An O atom (neighbours Ga at 1.97 Å (which has 5 O), Ga at 1.97 Å (5 O), Ga at 2.03 Å (4 O), Zn at 2.14 Å (5 O); 2.9 Å from the defect) at an O vacancy (charge +1; the missing O was bonded to 2 Ga and 2 Zn; nearest metals Ga at 2.0 Å, Ga at 2.1 Å, Zn at 2.5 Å, Zn at 2.7 Å and Ga at 3.1 Å) in amorphous Ga-Zn oxide (Ga:Zn = 5:1) was studied in r²SCAN (remark: a learned potential made the glass; this form is never the stable one in HSE06), where its s-orbital spin population in the atom's PAW sphere equals 0.012 electrons and its np↑ − np↓ within the atomic PAW sphere equals 0.054 electrons.
gaseous SiMe3(dmae) (dmae: 2-dimethylaminoethoxo) was studied in PBE0-D3(BJ), where its electric dipole moment equals 1.62 D, its orbital energy of the HOMO equals -6.37 eV, its calculated ΔE_HOMO-LUMO equals 6.13 eV, its ZPE equals 671.2 kJ/mol, its S°_298 equals 497 J/(mol K) and its harmonic vibrational frequency of the most intense IR band equals 858 cm^-1.
Within a collision-limit estimate on r2SCAN-D4//PBE0-D3(BJ), the gas-phase reaction Co(vtms)(CO)2(NO) → Co(CO)2(NO) + SiMe3(vinyl) (vtms: vinyltrimethylsilane) (remark: not checked against measurements; the functionals disagree widely; the program warned about an electronic state) is found to have a log10(k∞,max/s⁻¹) at 200 °C of 3.9, a log10(k∞,max/s⁻¹) at 300 °C of 6.7 and a log10(k∞,max/s⁻¹) at 400 °C of 8.7.
Within ωB97M-V//ωB97X-D3(BJ), gaseous Mo(dmae) (name: (2-dimethylaminoethoxo)molybdenum) (remark: not checked against measurements) is found to have an ionization energy without geometry relaxation of 5.64 eV, a first adiabatic ionization energy of 5.29 eV and an EA_v of 0.24 eV.
cubic titanium(III) nitride [Fm-3m, no. 225] (stretched along [100] with all other stress components relaxed to a constant 8 GPa hydrostatic pressure, stress and strain in excess of their hydrostatic values) was studied in r²SCAN (remark: past the first instability in r2SCAN), where its transverse strain perpendicular to the loading direction and to [010] at 10% tensile strain equals -1.4 %, its transverse strain perpendicular to the loading direction and to [010] at 12.5% tensile strain equals -1.8 %, its transverse strain perpendicular to the loading direction and to [010] at 15% tensile strain equals -2.1 %, its transverse strain perpendicular to the loading direction and to [010] at 17.5% tensile strain equals -2.4 % and its transverse strain perpendicular to the loading direction and to [010] at 20% tensile strain equals -2.7 %.
SiHCl₂(ads) → SiCl₂(ads) + H(ads) on the Ni(111) surface was studied in r2SCAN+rVV10//rev-vdW-DF2 (remark: not checked against measurements), where its ΔE_rxn (species adsorbed separately) equals -0.55 eV.
Zr2NiP [P21/m] (r2SCAN structure, axes b < a < c) was studied in HSE06, where its ρ0λ from the directionally averaged conductivity in the constant-mean-free-path approximation equals 21.4 ×10⁻¹⁶ Ω m².
the ZnBr(a) → Zn(a) + Br(a) dissociation step on the Mo(110) facet was studied in RPBE//rev-vdW-DF2 (remark: this method puts whole depositions too far uphill), where its ΔE_rxn (species adsorbed separately) equals -0.52 eV.
polar orthorhombic (Pca21) Hf0.5Zr0.5O2 with Ga on 6.25% of the cation sites and compensating vacancies on 1.56% of the O sites (clamped to the polar phase's (001) plane at +1% biaxial strain, in its own lowest orientation, one quasi-random Hf15Zr15Ga2O63 cell) was studied in HSE06 on r2SCAN+rVV10 geometries (remark: not checked against measurements), where its relative energy with respect to the ferroelectric Pca2_1 film equals -3.9 meV per formula unit.
Within HSE06, wurtzite GaN with 2.08% Li and 4.17% Hf on the cation sublattice (fully relaxed, single Ga₄₅Hf₂LiN₄₈ SQS, single domain) (remark: not checked against measurements) is found to have an e33 of 0.90 C m⁻², an e31 of -0.43 C m⁻², an e15 of -0.28 C m⁻² and an e31,f of -0.68 C m⁻².
the reaction RhCl(CO)2* + AlH2* → Rh(CO)2* + AlH2Cl* on Rh(111) was studied in harmonic transition-state theory on r2SCAN+rVV10//rev-vdW-DF2 (remark: the same calculation in rev-vdW-DF2 missed its lab check on barriers; a bond is so stretched that an adsorbate may be little more than its pieces; the barrier may be far too high, as the path may not begin at the reactant's lowest pose; only an estimate, as no saddle converged; the slab's lower magnetic state isn't used; further bonds break past the saddle), where its log10 of the forward rate constant in s⁻¹ at 200 °C, per site at unit coverages equals 6.2, its log10 of the forward rate constant in s⁻¹ at 300 °C, per site at unit coverages equals 7.3, its log10 of the forward rate constant in s⁻¹ at 400 °C, per site at unit coverages equals 8.1 and its 300 °C reverse rate constant per site at unit coverages, log10(k/s⁻¹) equals -1.0.
Within r2SCAN on HSE06 geometries, a C-on-O substitution in rock-salt magnesium monoxide (charge +1, spin 3/2, about Oh symmetry, nucleus: O with 6 Mg at 2.10 to 2.13 Å, 2.96 Å from the atom with the most spin, mean of 12 alike) (remark: in a test radical the isotropic part was over 25% off the all-electron value) is found to have a ¹⁷O isotropic hyperfine coupling constant of -4.41 MHz and an anisotropic ¹⁷O hyperfine coupling constant b (A∥ = a + 2b) of -2.77 MHz.
Within HSE06, an O vacancy with added F near the interface of amorphous SiO2 on amorphous InGaZnO4 (2.2 Å into the amorphous InGaZnO4 from interface 2) (remark: one site in one model; the defect moves or rebonds away from this site; an unsure charge correction; a lower structure may be missing; not checked against measurements) is found to have a fluorine binding energy (positive when bound, relative to the free atom) for EF at the top of the valence band of amorphous InGaZnO₄ of 2.06 eV, a binding energy Eb referenced to an isolated F atom, positive for a bound state, for the Fermi level at the middle of the amorphous InGaZnO₄ band gap of 3.37 eV and a detachment energy of fluorine as a free atom when the Fermi level lies at the conduction band edge of amorphous InGaZnO₄ of 4.69 eV.
the gas-phase dissociative electron attachment e⁻ + SbH2(NMe2) → SbH2 + NMe2⁻ was studied in ωB97M-V//ωB97X-D3(BJ) (remark: not checked against measurements), where its thermochemical threshold Eth(0 K) equals 1.54 eV.
Within r2SCAN-D4/SMD//B3LYP-D4 with no outer waters, the aqueous equilibrium [Ge(OH)4] + C6H8O7 ⇌ [Ge(C6H6O7)(OH)2(H2O)] + H2O (ligand, in any protonation state: citrate) (remark: not checked against measurements, and ωB97M-V/SMD's mean absolute error on binding constants is 8.1 log units) is found to have a log K at 25 °C of -0.9.
Within transition-state theory with Eckart tunneling on PBE0-D3(BJ)//ωB97X-D3(BJ) (ωB97X-V for some structures), the insertion WF₆(g) + SiF₂(g) → W(SiF₃)F₅(g) (remark: the same calculation in ωB97M-V missed its lab check on rates; may be far slower at low pressure) is found to have a log10 rate constant (cm3 molecule-1 s-1, 100 °C, high-P limit) of -20.6, a log10 rate constant (cm3 molecule-1 s-1, 200 °C, high-P limit) of -19.2, a log10 rate constant (cm3 molecule-1 s-1, 300 °C, high-P limit) of -18.2 and a log10 rate constant (cm3 molecule-1 s-1, 400 °C, high-P limit) of -17.6.
The reaction Si-O + H2O → Si-OH + H-O of one molecule with one Si-O bond in porous OSG (SiCOH) with CH3/Si = 2/3 (Si₂₇C₁₈O₄₅H₅₄ cell) (single site chosen for low product energy, bond length: 1.63 Å, attacked Si coordination: 3 O + 1 C, leaving O coordination: 2 Si, bond angle at that O: 160°) was studied in rev-vdW-DF2 on r2SCAN+rVV10 geometries (remark: not checked against measurements; the glass is a bond-switching model), where its pre-reaction complex (PRC) formation energy from the free gas molecule and the empty glass host equals -0.22 eV.
the gas-phase silylation MoOCl3 + SiHCl3 → MoO(SiCl3)Cl2 + HCl was studied in PW6B95-D3(BJ)//ωB97X-D3(BJ) (remark: not checked against measurements), where its enthalpy change of the reaction at 298 K equals 57.5 kJ/mol.
zb-GaN:Zr with Zr on 6.25% of cation sites and compensating cation vacancies on 2.08% (zero stress, one Ga₄₄Zr₃N₄₈ special quasirandom structure (SQS)) was studied in LDA (remark: not checked against measurements), where its unit-cell edge length a equals 4.488 Å.
Within HSE06, a P-on-N substitution in wurtzite aluminium nitride (charge +3, spin 1/2, about C1 symmetry, nucleus: N with 4 Al at 1.83 to 1.91 Å, 3.19 Å from the atom with the most spin, mean of 2 alike) (remark: a lower, rearranged state exists) is found to have a ¹⁴N principal hyperfine coupling constant (smallest in magnitude) of 4.34 MHz, an intermediate-magnitude principal value of the ¹⁴N hyperfine tensor of 4.36 MHz, an A(¹⁴N) principal value (largest in magnitude) of 16.4 MHz and a core spin-polarisation contribution to the ¹⁴N Fermi contact term of -3.89 MHz.
the gas-phase reaction HCl + Si(NH2)4 → NH3 + SiCl(NH2)3 (second reactant: a molecular model of an amino group; surface modeled: silicon nitride) was studied in CCSD(T)//ωB97X-D3(BJ) (remark: not checked against measurements), where its singlet TS enthalpy at 298 K with respect to the isolated reactants (step 1 of 2) equals -33.6 kJ/mol.
Within transition-state theory on r2SCAN+rVV10, the reaction O-H* + Hf(NO3)4 → O-Hf(NO3)3* + HNO3 at a full inhibitor layer of acetic acid (bound by AcOH + OH* → C2H3O2* + H2O; 3.4 per nm²), less one molecule per cell, on non-crystalline SiO₂ with 4.1 surface OH groups per square nanometer (1.45 nm² supercell, gas pressure 10 Pa) (remark: not checked against measurements; one patch of a glass that a learned potential made; the slab has a lower form; with estimated vibrations) is found to have a log10 of the net rate per site in s⁻¹ at 150 °C, ignoring competing reactions of 1.2, a log10 of the net rate per site in s⁻¹ at 250 °C, ignoring competing reactions of 2.7 and a log10 of the net rate per site in s⁻¹ at 350 °C, ignoring competing reactions of 2.1.
Within detailed balance with unit sticking on RPBE//rev-vdW-DF2, O3 adsorbed on Cu(111) (remark: the same calculation in rev-vdW-DF2 missed its lab check on binding energies; some starts fell apart, so it may be short-lived) is found to have a log10 of the desorption rate constant in s⁻¹ at 200 °C of 1.2, a log10 of the desorption rate constant in s⁻¹ at 300 °C of 3.9 and a log10 of the desorption rate constant in s⁻¹ at 400 °C of 5.7.
tetragonal (P42/nmc) ZrO2 with Pr on 6.25% of the cation sites and compensating vacancies on 1.56% of the O sites (stress-free, one quasi-random Zr30Pr2O63 cell) was studied in r2SCAN+rVV10, where its average AIM (Bader) charge of Pr equals 2.22 e, its average AIM (Bader) charge of Zr equals 2.69 e and its average AIM (Bader) charge of O equals -1.35 e.